First-principles data

one Ni atom on free-standing graphene with a four-atom hole (one C and its three neighbours) whose 6 rim atoms each carry one H by HSE06+rVV10 on r2SCAN+rVV10 geometries (remark: not checked against measurements; leaving the opening costs more) => penetration barrier through the sheet from the landing site 0.60 eV
Cs (single atom) / free-standing pristine 1L 1H-MoSe₂ by HSE06+rVV10 on r2SCAN+rVV10 geometries (remark: not checked against measurements) => penetration barrier through the sheet from the landing site 9.96 eV
Rh (single atom) / free-standing pristine 1L 1H-WS₂ by r2SCAN+rVV10 (remark: not checked against measurements) => penetration barrier through the sheet from the landing site 4.67 eV
one Ta atom on defect-free freestanding single-layer 1T-ZrS₂ by r2SCAN+rVV10 (remark: not checked against measurements) => penetration barrier through the sheet from the landing site 1.94 eV
one zinc atom on an unsupported 1H-WS₂ monolayer with two neighbouring columns of sulfur removed by r2SCAN+rVV10 (remark: not checked against measurements) => penetration barrier through the sheet from the landing site 1.86 eV
one Nb atom on free-standing graphene with a six-atom hole (one ring) whose 6 rim atoms each carry one F by HSE06+rVV10 on r2SCAN+rVV10 geometries (remark: not checked against measurements; a trap on the path costs more to leave) => penetration barrier through the sheet from the landing site 0.73 eV
one Ir atom on defect-free freestanding single-layer 1T-SnS₂ by RPBE on r2SCAN+rVV10 geometries (remark: not checked against measurements) => penetration barrier through the sheet from the landing site 1.86 eV
lone rhodium (Rh) atom on free-standing pristine monolayer 1H-MoS₂, lattice stretched 6% in both in-plane directions by RPBE on r2SCAN+rVV10 geometries (remark: not checked against measurements; a trap on the path costs more to leave) => penetration barrier through the sheet from the landing site 1.49 eV
isolated Ru atom on substrate-free 1T-HfSe₂ single layer with a cross-layer Se vacancy pair on nearest-neighbour top and bottom sites by rev-vdW-DF2 on r2SCAN+rVV10 geometries (remark: not checked against measurements; the empty opening is metastable; leaving the opening costs more) => penetration barrier through the sheet from the landing site 1.23 eV
single In adatom on suspended graphene with a tetravacancy made by removing one C atom and its three neighbours, each of its 6 edge atoms terminated by one H by rev-vdW-DF2 on r2SCAN+rVV10 geometries (remark: not checked against measurements) => penetration barrier through the sheet from the landing site 2.27 eV
single Bi adatom on suspended single-layer 1H-MoS₂ in which one vertical S pair is replaced by O by HSE06+rVV10 on r2SCAN+rVV10 geometries (remark: not checked against measurements; assumes that the spin changes freely) => penetration barrier through the sheet from the landing site 6.33 eV
one Sb atom on free-standing graphene with a divacancy whose 4 rim atoms are replaced by N and O in turn by RPBE on r2SCAN+rVV10 geometries (remark: not checked against measurements) => penetration barrier through the sheet from the landing site 2.52 eV
one Cr atom on free-standing monolayer 1H-MoSe2 with a vacancy of one Mo and three of its Se neighbours (cut from the upper face) by rev-vdW-DF2 on r2SCAN+rVV10 geometries (remark: not checked against measurements; leaving the opening costs more) => through-sheet diffusion barrier from above, starting at the landing site 1.06 eV, through-layer migration barrier for an atom landing on the lower face, relative to its landing site 1.06 eV
single Pt atom on a free-standing 1H-MoS₂ sheet one layer thick, with one S vacancy on its upper face, stretched 2% biaxially by r2SCAN+rVV10 (remark: not checked against measurements) => through-sheet diffusion barrier from above, starting at the landing site 4.58 eV, through-layer migration barrier for an atom landing on the lower face, relative to its landing site 1.78 eV
one cobalt atom on free-standing monolayer 1H-MoSe₂ with oxygen in place of one selenium of the upper face by HSE06+rVV10 on r2SCAN+rVV10 geometries (remark: not checked against measurements; assumes that the spin changes freely) => through-sheet diffusion barrier from above, starting at the landing site 1.92 eV, through-layer migration barrier for an atom landing on the lower face, relative to its landing site 1.57 eV
one Na atom on substrate-free graphene with a V6 hole (one C6 ring removed) and one F attached to each of its 6 rim atoms by rev-vdW-DF2 on r2SCAN+rVV10 geometries (remark: not checked against measurements; leaving the opening costs more) => penetration barrier through the sheet from the landing site 0.30 eV